Simulation summary

Compound	System	Functional	Remark	Reaction energy (from the free gas and the empty glass, negative if favourable) [eV]
amorphous SiO2 of ordinary density, built by bond switching	reaction Si-O + H2O → Si-OH + H-O of one molecule with one Si-O bond, at one 1.62 Å bond picked for a low transition state, with the attacked Si bonded to 4 O, and the leaving O to 2 Si at an angle of 122° to the bond	r2SCAN+rVV10	this method missed its lab check on reaction energies; the glass is a bond-switching model; the attacked bond doesn't fully break	-0.08